crystal & space group & functional & result \\
\hline
Sm3TiSb5 & P63/mcm & r2SCAN+rVV10 & mean Bader basin volume V_Bader of Sm 19.6 Å³; mean Bader basin volume V_Bader of Ti 12.0 Å³; mean Bader basin volume V_Bader of Sb 32.3 Å³ \\
Ca2MoF8 & C2/m & r2SCAN+U & mean Bader basin volume V_Bader of Ca 11.8 Å³; mean Bader basin volume V_Bader of Mo 10.4 Å³; mean Bader basin volume V_Bader of F 15.0 Å³ \\
Tl2HgI2Br2 & Ama2 & r2SCAN+rVV10 & mean Bader basin volume V_Bader of Tl 31.5 Å³; mean Bader basin volume V_Bader of Hg 25.1 Å³; mean Bader basin volume V_Bader of I 44.7 Å³; mean Bader basin volume V_Bader of Br 35.6 Å³ \\
C8H16B2CaN4 & Ccce & r2SCAN+rVV10 & mean Bader basin volume V_Bader of Ca 12.5 Å³; mean Bader basin volume V_Bader of B 3.9 Å³; mean Bader basin volume V_Bader of C 10.3 Å³; mean Bader basin volume V_Bader of N 15.3 Å³; mean Bader basin volume V_Bader of H 8.8 Å³ \\
ZrNi6Zn5 & P2/m & r²SCAN & mean Bader basin volume V_Bader of Zr 12.4 Å³; mean Bader basin volume V_Bader of Ni 12.8 Å³; mean Bader basin volume V_Bader of Zn 11.8 Å³ \\
Rb2In2Sb2O & C2/m & r2SCAN+rVV10 & mean Bader basin volume V_Bader of Rb 28.1 Å³; mean Bader basin volume V_Bader of In 23.2 Å³; mean Bader basin volume V_Bader of Sb 46.4 Å³; mean Bader basin volume V_Bader of O 18.5 Å³ \\
Sr4BiTe3 & Pm-3m & r2SCAN+rVV10 & mean Bader basin volume V_Bader of Sr 20.9 Å³; mean Bader basin volume V_Bader of Bi 55.7 Å³; mean Bader basin volume V_Bader of Te 53.5 Å³ \\
NaLiMoF6 & C2/c & r2SCAN+U & mean Bader basin volume V_Bader of Na 8.3 Å³; mean Bader basin volume V_Bader of Li 2.9 Å³; mean Bader basin volume V_Bader of Mo 10.6 Å³; mean Bader basin volume V_Bader of F 15.5 Å³ \\
IrGe2 & Cmce & r²SCAN & mean Bader basin volume V_Bader of Ir 19.6 Å³; mean Bader basin volume V_Bader of Ge 14.8 Å³ \\
V3NiAu & I4mm & r²SCAN & mean Bader basin volume V_Bader of V 11.8 Å³; mean Bader basin volume V_Bader of Ni 12.9 Å³; mean Bader basin volume V_Bader of Au 19.4 Å³ \\
Y8InAl2 & Immm & r²SCAN & mean Bader basin volume V_Bader of Y 23.3 Å³; mean Bader basin volume V_Bader of In 44.5 Å³; mean Bader basin volume V_Bader of Al 41.8 Å³ \\
Cs4NdAc3S8 & R-3m & r2SCAN+rVV10 & mean Bader basin volume V_Bader of Cs 38.6 Å³; mean Bader basin volume V_Bader of Nd 20.1 Å³; mean Bader basin volume V_Bader of Ac 25.3 Å³; mean Bader basin volume V_Bader of S 36.1 Å³ \\